## monocation [RuF(OH)2(H2O)3]⁺ in water solution, octahedral, triplet
ωB97M-V/SMD//B3LYP-D4 with 12 explicit outer waters results
net intrinsic atomic orbital charge of the outer-sphere water molecules: 0.50 e

## Ni(CH4N2S)(H2O)5²⁺ (aq), octahedral, triplet, ligand bound by 1 S; ligand, in any protonation state: thiourea
ωB97M-V/SMD//B3LYP-D4 with 12 explicit outer waters results
net intrinsic atomic orbital charge of the outer-sphere water molecules: 0.46 e

## aqueous [Al(C2H7O7P2)(H2O)4]²⁺, octahedral, singlet, ligand bound by 2 phosphoryl O, protonated at alcohol O and phosphoryl O ×3; ligand, in any protonation state: 1-hydroxyethane-1,1-diphosphonate
ωB97M-V/SMD//B3LYP-D4 with 12 explicit outer waters results
net intrinsic atomic orbital charge of the outer-sphere water molecules: 0.88 e

## monocation [VOF(OH)(H2O)3]⁺ in water solution, octahedral, singlet
ωB97M-V/SMD//B3LYP-D4 with 12 explicit outer waters results
net intrinsic atomic orbital charge of the outer-sphere water molecules: 0.50 e